Simulation summary

r2SCAN+rVV10 gives SeO2 (Aea2) a calculated smallest valence-to-conduction band gap at the same k-point of 2.229 eV.

HSE gives Ag₂AlGaS₄ (I4̄, No. 82) a calculated smallest valence-to-conduction band gap at the same k-point of 2.732 eV.